Simulation summary

| crystal | space group | system | method | remark | result |
|---|---|---|---|---|---|
| CdZn4S3Te2 | R3m | +0.75% biaxial strain in the (11-20) plane | HSE06 | - | calculated band gap 1.19 eV |
| MgS | R3m | - | mBJ | - | calculated band gap 5.06 eV |
| AlGa$_{3}$GeSb$_{2}$Te | Cm | - | HSE06 | - | formation energy -0.25 eV/atom |
| TiPt$_{2}$In | P4/mmm | - | PBEsol | - | density of states within about 0.2 eV of the Fermi level 0.703 states/eV per atom; mean Fermi velocity 3.279 10⁵ m/s; Drude plasma energy (mean over directions) 3.988 eV; Drude plasma energy (in the basal plane) 4.161 eV; Drude plasma energy (along c) 3.617 eV; resistivity times mean free path, ρλ (mean over directions) 12.98 10⁻¹⁶ Ω m² |
| PN | P1 | - | r²SCAN+D3(BJ) | - | calculated smallest direct gap 2.292 eV |
| ordered Cd$_{0.4}$Hg$_{0.4}$Zn$_{0.2}$Se | R3m | - | PET-OMat-S (machine-learned potential) | without LO-TO splitting | highest zone-center phonon 203 cm-1 |
| Mo$_{2}$Pb$_{3}$Sb | Fmm2 | - | SOGGA11 | - | calculated band gap 0.00 eV |
| ordered PbS$_{0.8}$Te$_{0.2}$ | P3m1 | - | PBEsol | without LO-TO splitting | highest zone-center phonon 238 cm-1 |
| B$_{3}$N$_{2}$P | C222 | - | PBEsol | - | lowest optical phonon at the zone centre (negative if imaginary) 359.3 cm⁻¹ |
| GaAlBi2 | I-42d | - | PBEsol | - | volume 31.9 Å³/atom |
| Ga$_{2}$AlB$_{2}$Sb$_{5}$ | Cm | - | r²SCAN | - | hole mass (harmonic mean over directions) 0.134 m_e |
| HfCo$_{2}$Cu | P4/mmm | - | r²SCAN | - | formation energy -0.10 eV/atom |